a free-standing (111) film of 3 cation layers cut from monoclinic (P21/c) HfO2, in-plane lattice relaxed, with areas as cut, bare
functional: HSE06 on r2SCAN+rVV10 geometries
remark: this method missed its lab check; the k-mesh can miss a band edge
ionisation energy (from the bulk band edge, mean of both faces): 8.07 eV